CoIrCu4In6 [C2/m] by r2SCAN -> Co–neighbour distance averaged over the 8 closest atoms 2.730 Å, Ir–neighbour distance averaged over the 8 closest atoms 2.803 Å
NiCo₂Al₁₂ [C2/m] by PBEsol -> Co–neighbour distance averaged over the 8 closest atoms 2.471 Å, Ni–neighbour distance averaged over the 8 closest atoms 2.485 Å
Al₄Ru₂Co₄WTi [Pmm2] by r2SCAN -> Co–neighbour distance averaged over the 8 closest atoms 2.539 Å